Q: What does r2SCAN on r2SCAN+rVV10 geometries give for a surface Cu atom (bonded to 8 Cu, and to Si of the adsorbate; level with the adsorbate-free surface's top heavy atom; one of 2 alike) beside the adsorbed product of the step SiH2Cl2 → SiH2Cl* + Cl* on bare Cu(100) (coverage 0.99 per nm²) (remark: the product may have lower forms)?
A: The net Bader charge of the copper atom in the ground state is -0.04 e and the Q_Bader of Cu (final state, incl. core-hole charge) is 0.45 e.